Computed values

MgPb4SnSe2S4 (Pm) | LDA | MgPb4SnS6–MgPb4SnSe6 mixing energy (P2/m endmembers as reference) 5.679 meV/atom